Calculated properties

Calculations on Y2CuSi3 [Fmmm] with r²SCAN yield a position of the reflectivity dip of 430 nm and a reflectance at the dip of 42 %. Calculations on Y₅ScSe₆ [C2/m] with r²SCAN yield a position of the reflectivity dip of 400 nm and a reflectance at the dip of 5 %. With r²SCAN, we obtain for ZrTi₂Ni₂ [P4/mbm] a position of the reflectivity dip of 430 nm and a reflectance at the dip of 52 %. Calculations on SrPdZrTe₃ [P2₁/m] with r2SCAN+rVV10 yield a position of the reflectivity dip of 530 nm and a reflectance at the dip of 35 %. Calculations on Ta₂V₃Si [R3̄m] with r²SCAN yield a position of the reflectivity dip of 690 nm and a reflectance at the dip of 55 %. With r²SCAN, we obtain for TiPd₂Au₂ [P2₁/m] a position of the reflectivity dip of 630 nm and a reflectance at the dip of 54 %. With r²SCAN, we obtain for Ba₂GaAl₂ [C2/m] a position of the reflectivity dip of 550 nm and a reflectance at the dip of 41 %. With r²SCAN, we obtain for Hf₃Al₄C₆ [R3̄m] a position of the reflectivity dip of 510 nm and a reflectance at the dip of 24 %. With r2SCAN+rVV10, we obtain for BaRuAs [P4/nmm] a position of the reflectivity dip of 560 nm and a reflectance at the dip of 32 %. Calculations on Ca3Au4Zn2In2 [P-3m1] with r²SCAN yield a position of the reflectivity dip of 480 nm and a reflectance at the dip of 54 %. Calculations on SrMg₄Ga [Cmcm] with r²SCAN yield a position of the reflectivity dip of 740 nm and a reflectance at the dip of 60 %. Calculations on Cu₃GeO₄ [I4̄2m] with r2SCAN+U yield a position of the reflectivity dip of 630 nm and a reflectance at the dip of 8 %. Calculations on Y₆Mg₂₃S [Fm3̄m] with r²SCAN yield a position of the reflectivity dip of 700 nm and a reflectance at the dip of 66 %. With r²SCAN, we obtain for Hf₂Ru₅InB₂ [P4/mbm] a position of the reflectivity dip of 710 nm and a reflectance at the dip of 42 %. Calculations on LaCu₂ [P6/mmm] with r²SCAN yield a position of the reflectivity dip of 490 nm and a reflectance at the dip of 39 %. With r²SCAN, we obtain for ordered LaGa₀.₅Al₃.₅ [P4̄m2] a position of the reflectivity dip of 520 nm and a reflectance at the dip of 58 %. With r²SCAN, we obtain for Cu₃Te₂ [P2₁/m] a position of the reflectivity dip of 660 nm and a reflectance at the dip of 23 %. Calculations on SrAg₂Ga [P6₃/mmc] with r²SCAN yield a position of the reflectivity dip of 570 nm and a reflectance at the dip of 50 %. With r²SCAN, we obtain for Ca₂AuZnSn₂ [P6̄m2] a position of the reflectivity dip of 690 nm and a reflectance at the dip of 52 %. With r²SCAN, we obtain for Sr₂Au₆Al [Fm3̄m] a position of the reflectivity dip of 690 nm and a reflectance at the dip of 64 %. Calculations on BaAg₃S₃ [P6₃/m] with r2SCAN+rVV10 yield a position of the reflectivity dip of 650 nm and a reflectance at the dip of 7 %. With r2SCAN+rVV10, we obtain for BaSrPtGa [R3m] a position of the reflectivity dip of 390 nm and a reflectance at the dip of 25 %. With r²SCAN, we obtain for CaMg₂Al₂ [I4/mmm] a position of the reflectivity dip of 520 nm and a reflectance at the dip of 51 %. With r2SCAN+rVV10, we obtain for PtTeSe [P3m1] a position of the reflectivity dip of 740 nm and a reflectance at the dip of 53 %. Calculations on TiMoRe [Cmcm] with r²SCAN yield a position of the reflectivity dip of 440 nm and a reflectance at the dip of 55 %. Calculations on Y₄AsSe₃ [I4/mmm] with r²SCAN yield a position of the reflectivity dip of 530 nm and a reflectance at the dip of 7 %. With r²SCAN, we obtain for Ti3RuRh2 [P4/mmm] a position of the reflectivity dip of 660 nm and a reflectance at the dip of 47 %. With r²SCAN, we obtain for AuP₃ [Pmmn] a position of the reflectivity dip of 740 nm and a reflectance at the dip of 36 %. With r2SCAN+rVV10, we obtain for Ba₃In₄Bi₄ [Immm] a position of the reflectivity dip of 650 nm and a reflectance at the dip of 51 %. Calculations on Sr12Au6In [Im-3] with r²SCAN yield a position of the reflectivity dip of 430 nm and a reflectance at the dip of 35 %. With r²SCAN, we obtain for Sc2ZnSb [Amm2] a position of the reflectivity dip of 720 nm and a reflectance at the dip of 37 %. With r²SCAN, we obtain for WNiRhIr [I4̄m2] a position of the reflectivity dip of 540 nm and a reflectance at the dip of 56 %.